DFT results

At the RPBE//rev-vdW-DF2 level, the reaction Ti(N(CH3)2)3(Cp)* → Ti(N(CH3)2)2(Cp)* + N(CH3)2* on Si-terminated C54-TiSi2(111) precovered with 8.8 Cl per nm² (A = 1.82 nm²) (remark: the surface itself rearranges; counts from the reactant's rearranged layer; the top may be too high, as its layer is in a higher form than the reactant's; may include a further rebuilding of the surface; it binds differently on the clean surface) shows an energy of the transition state less that on the clean surface, both relative to the gas of 1.75 eV.

At the rev-vdW-DF2 level, the reaction Ni(iPr-amd)2* → Ni(CH3CH(CH2)NC(CH3)NCH(CH3)CH3)(iPr-amd)* + H* on Al/Ni-terminated NiAl(110) precovered with 2.4 CH3 per nm² (1.64 nm² cell, iPr-amd: N,N'-diisopropylacetamidinate) (remark: this method missed its lab check on clean surfaces' barriers; the clean surface was searched harder than the layer; DFT didn't follow the whole path; it binds differently on the clean surface) shows an energy of the transition state less that on the clean surface, both relative to the gas of -0.29 eV.

According to optB88-vdW//rev-vdW-DF2, Si₃H₈(ads) → SiH₃SiHSiH₃(ads) + H(ads) on Si-terminated NiSi₂(111), PF₃-precovered at 1.7 nm⁻² (A = 1.15 nm²) (remark: the same calculation in rev-vdW-DF2 missed its lab check on clean surfaces' barriers; it binds differently on the clean surface) has an energy of the transition state less that on the clean surface, both relative to the gas of 0.00 eV.

According to optB88-vdW//rev-vdW-DF2, Ru(acac)3* -> Ru(acac)2* + acac* on Ru(0001), NH precoverage 5.7 per nm² (1.59 nm² cell, acac: acetylacetonate) (remark: the same calculation in rev-vdW-DF2 missed its lab check on clean surfaces' barriers; the barrier may be far too high, as the path may not begin at the reactant's lowest pose; DFT didn't follow the whole path; the clean surface's value is doubtful) has an energy of the transition state less that on the clean surface, both relative to the gas of 1.51 eV.

According to RPBE//rev-vdW-DF2, the loss of one H atom from adsorbed CH₃CH₂OH to the Rh(111) surface, leaving CH₃CHOH* and H*, at a CH₂CHCH₂ precoverage of 3.0 per nm² (A = 1.01 nm²) (remark: it binds differently on the clean surface) has an energy of the transition state less that on the clean surface, both relative to the gas of 0.64 eV.

At the optB88-vdW//rev-vdW-DF2 level, the reaction SiCl* → Cl* + Si* on Ni-terminated δ-Ni2Si(100) (axes b < a < c) precovered with 15.3 Si per nm² (A = 1.05 nm²) (remark: the same calculation in rev-vdW-DF2 missed its lab check on clean surfaces' barriers; the barrier may be too high, as the path starts above the reactants' lowest state; the clean surface's value is doubtful) shows an energy of the transition state less that on the clean surface, both relative to the gas of 1.12 eV.

According to RPBE//rev-vdW-DF2, the reaction Pt(CH3)3(Cp)* → Pt(CH3)2(Cp)* + CH3* on Si-terminated PtSi(011) (axes b < a < c) precovered with 5.7 I per nm² (A = 1.58 nm²) (remark: the surface itself rearranges; it binds differently on the clean surface) has an energy of the transition state less that on the clean surface, both relative to the gas of 1.82 eV.

According to optB88-vdW//rev-vdW-DF2, the reaction Ir(C2H4)2(Cp)* + O* → Ir(cyclo[CCHCHCHCH])(C2H4)2* + OH* on Ir(111) precovered with 5.0 O per nm² (A = 1.61 nm²) (remark: the same calculation in rev-vdW-DF2 missed its lab check on clean surfaces' barriers; a lower path, on which other bonds change too, may exist; the clean surface was searched harder than the layer; the clean surface's cell may differ in width) has an energy of the transition state less that on the clean surface, both relative to the gas of 0.21 eV.

According to r²SCAN+rVV10//rev-vdW-DF2, the reaction MoOCl₃* + Zn* → MoOCl₂* + ZnCl* on Mo(110) precovered with 14.3 Zn per nm² (A = 1.12 nm²) (remark: the same calculation in rev-vdW-DF2 missed its lab check on clean surfaces' barriers; the clean surface's value is doubtful; the top lies below the separated reactants or products) has an energy of the transition state less that on the clean surface, both relative to the gas of 3.50 eV.

According to RPBE//rev-vdW-DF2, the reaction CuI* + H* → Cu* + HI* on Al-terminated θ-CuAl2(001) precovered with 19.2 H per nm² (A = 1.46 nm²) (remark: the layer rearranges into a higher form than its reference, and a lower one may exist; the path's real top is probably higher; only an estimate, as no saddle converged; the clean surface's value is doubtful) has an energy of the transition state less that on the clean surface, both relative to the gas of 0.28 eV.

According to RPBE//rev-vdW-DF2, the reaction Co(iPr-dad)2* → Co(CH3CH(CH3)NCHCNCH(CH3)CH3)(iPr-dad)* + H* on Co/Si-terminated CoSi(100) precovered with 2.6 CH3 per nm² (1.56 nm² cell, iPr-dad: 1,4-diisopropyl-1,4-diazabutadiene) has an energy of the transition state less that on the clean surface, both relative to the gas of 0.48 eV.

According to r²SCAN+rVV10//rev-vdW-DF2, the reaction SiH3N(CH3)2* → SiH2N(CH3)2* + H* on Si-terminated CoSi2(111) precovered with 2.7 Me-amd per nm² (1.49 nm² cell, Me-amd: N,N'-dimethylacetamidinate) (remark: the same calculation in rev-vdW-DF2 missed its lab check on clean surfaces' barriers; the layer has a lower arrangement that the search missed; the clean surface was searched harder than the layer; it binds differently on the clean surface; the clean surface's cell may differ in width; the clean surface's value is doubtful) has an energy of the transition state less that on the clean surface, both relative to the gas of 0.97 eV.

According to optB88-vdW//rev-vdW-DF2, the reaction Mo(C₆H₆)₂* → Mo(C₆H₆)* + C₆H₆* on Si-terminated tetragonal MoSi₂(112) precovered with 3.6 N(CH₃)₂ per nm² (A = 1.65 nm²) (remark: the same calculation in rev-vdW-DF2 missed its lab check on clean surfaces' barriers; the barrier may be too high, as the path starts above the reactants' lowest state; the clean surface's value is doubtful; only an estimate, as no saddle converged; it binds differently on the clean surface) has an energy of the transition state less that on the clean surface, both relative to the gas of 0.30 eV.

At the r²SCAN+rVV10//rev-vdW-DF2 level, the reaction Si2H6* → SiH3SiH2* + H* on Ru/Si-terminated CsCl-type RuSi(110) precovered with 14.4 Si per nm² (0.97 nm² cell) (remark: the same calculation in rev-vdW-DF2 missed its lab check on clean surfaces' barriers; it binds differently on the clean surface) shows an energy of the transition state less that on the clean surface, both relative to the gas of 2.85 eV.

At the optB88-vdW//rev-vdW-DF2 level, the reaction HCl* → Cl* + H* on Al/Rh-terminated RhAl(110) precovered with 8.9 O per nm² (A = 1.01 nm²) (remark: the same calculation in rev-vdW-DF2 missed its lab check on clean surfaces' barriers; the saddle has no imaginary mode on a rigid slab; the surface itself rearranges; may include a further rebuilding of the surface; the clean surface's value is doubtful) shows an energy of the transition state less that on the clean surface, both relative to the gas of -0.23 eV.

According to rev-vdW-DF2, the dissociation of adsorbed SiH₃CH₃ into adsorbed SiH₂CH₃ and H on Br-covered, Si-terminated tetragonal WSi₂(112) (6.4 Br nm⁻²) (A = 1.24 nm²) (remark: this method missed its lab check on clean surfaces' barriers; the layer has a lower arrangement that the search missed; the surface itself rearranges; it binds differently on the clean surface) has an energy of the transition state less that on the clean surface, both relative to the gas of 0.52 eV.